Calculated properties

1. Cd2HgZnSe4 (space group Cm), -0.8% biaxial strain in the (001) plane: PBEsol (remark: without LO-TO splitting) ω_max(Γ) 211 1/cm